compound	system	functional	remark	result
α-cristobalite SiO2(101) with 4.9 single silanols per nm²	band of the Hf-Cl stretch of Cl bonded to Hf (2 modes per cell) at the reacting site after the step O-HfCl3* + MeNH2 → O-HfCl2(NHMe)* + HCl (earlier: HfCl4 binds at O-H and loses Cl as HCl), 1.6 nm² cell	rev-vdW-DF2	the product may have lower forms	mean bond distance of the stretching bonds 2.371 Å
H-passivated Si(100)-2×1 surface made up of H–Si–Si–H dimers	band of the C-C stretch of CH3 bonded to C (mixed with the rock of CH3 bonded to C; the 3rd highest in wavenumber of 3 such; 4 modes per cell) at the reacting site after the step Si-H* + Hf(NEt2)4 → Si-Hf(NEt2)3* + HNEt2, lateral cell size 1.2 nm²	rev-vdW-DF2	the product may have lower forms	mean bond distance of the stretching bonds 1.527 Å
β-Si3N4(0001) with 6.0 NH2 and 6.0 NH per nm²	band of the Si-N stretch of NH2 bonded to Hf and Si (4 modes per cell) at the reacting site after the step N-HfCl3* + N2H4 → N-HfCl2(NHNH2)* + HCl (earlier: HfCl4 binds at N-H and loses Cl as HCl), 1.5 nm² cell	r2SCAN+rVV10	the product may have lower forms	mean bond distance of the stretching bonds 1.759 Å; interatomic force constant along the bond axis, from the Cartesian Hessian 16.6 eV/Å²; portion of the band attributable to the stated motion 62 %
amorphous InGaZnO4 with 6.9 OH per nm²	band of the O-H stretch of OH bonded to Ga (one mode per cell) at the reacting site before the step O-H* + MoO2Cl2 → O-MoO2Cl* + HCl, 1.2 nm² cell	rev-vdW-DF2	one small patch, and a learned potential made the glass	mean bond distance of the stretching bonds 0.973 Å